Simulation summary

Crystal; Symmetry; System; Theory; Remark; Result
Sn2Si3; Imm2, orthorhombic; at 6 GPa; PBEsol; -; density of states within about 0.2 eV of the Fermi energy 0.085 states/eV per atom
AgSrI5Br; P1, triclinic; -; LDA; doubtful: the average over energy may be far from the value at the Fermi level itself, and can even change the other way; density of states within about 0.2 eV of the Fermi energy 0.549 states/eV per atom
W3MoRu2; Cmmm; on the lattice of Nb3MoRu2; HSE06; -; density of states within about 0.2 eV of the Fermi energy 0.654 states/eV per atom
Al2GaFe3; P4/mmm, tetragonal; -; LDA; -; "density of states within about 0.2 eV of the Fermi energy 1.107 states/eV per atom; spin polarization near the Fermi level -60.32 %; largest local magnetic moment (spin contribution) 0.688 μB"
Ga2TeS; R3m, rhombohedral; -; HSE06; -; "density of states within about 0.2 eV of the Fermi energy 0.172 states/eV per atom; ⟨vF⟩ 7.705 10⁵ m/s"
Al7Ir; Pmmm, orthorhombic; -; r2SCAN; -; density of states within about 0.2 eV of the Fermi energy 0.271 states/eV per atom
MnP-type PdSi; -; -1% biaxial strain in the (001) plane; LDA; -; "density of states within about 0.2 eV of the Fermi energy 0.272 states/eV per atom; strain energy 2.164 meV per atom; average in-plane stress (tensile positive) -2.399 GPa"
Ag7Si; Fm-3m, cubic; -; TM; -; density of states within about 0.2 eV of the Fermi energy 0.243 states/eV per atom
Cd2SnPbGe2P2As2; P1; -0.8% biaxial strain in the (100) plane; r2SCAN; -; "density of states within about 0.2 eV of the Fermi energy 0.059 states/eV per atom; strain energy 0.978 meV per atom; average in-plane stress (tensile positive) -0.827 GPa"
Ru5NbSi4; P4/mmm, tetragonal; -; WC; -; density of states within about 0.2 eV of the Fermi energy 0.393 states/eV per atom
NbTaSiC3; P3m1, trigonal; on the lattice of TaCrSiC3; LDA; -; density of states within about 0.2 eV of the Fermi energy 0.435 states/eV per atom
Al4NiAg3; P4/mmm, tetragonal; -; r2SCAN; -; density of states within about 0.2 eV of the Fermi energy 0.295 states/eV per atom